Formula	System	Method	Remark	Segregation energy from the same sort of site in bulk MoSi2 (negative if bound) (most stable site) [eV]
substitutional Co on the Si site at the (112)[1-10] symmetric tilt grain boundary of C11b MoSi2	segregant areal density 1.22 nm^-2	r2SCAN meta-GGA	not checked against measurements	-1.10